an N vacancy near the interface of Al2SiO5 on GaN(0001), 0.8 Å into the GaN from interface 2, the N face, (000-1), of GaN against Al2SiO5 / r²SCAN (remark: one site in one model; shallow levels aren't counted; includes a wider rearrangement of the stack) / thermodynamically stable charge state for E$_F$ at the GaN valence band maximum: 3 e / stable charge state for the Fermi level at the GaN conduction band minimum: 1 e
nitrogen-vacancy–hydrogen complex near the interface of Si$_3$N$_4$-capped polar GaN, 1.2 Å from the Ga-face GaN (0001) interface (interface 1) into the amorphous Si$_3$N$_4$ / HSE (remark: one site in one model; shallow levels aren't counted; the passivant doesn't stay bonded at the defect) / thermodynamically stable charge state for E$_F$ at the GaN valence band maximum: 2 e / stable charge state for the Fermi level at the GaN conduction band minimum: 0.00 e
C_N substitutional defect near the SiO$_2$/GaN interface, polar-face model, depth 3.9 Å in the GaN, Ga-polar (0001) face against SiO$_2$, interface 1 / r²SCAN (remark: one site in one model; shallow levels aren't counted) / thermodynamically stable charge state for E$_F$ at the GaN valence band maximum: 0.00 e / stable charge state for the Fermi level at the GaN conduction band minimum: -1 e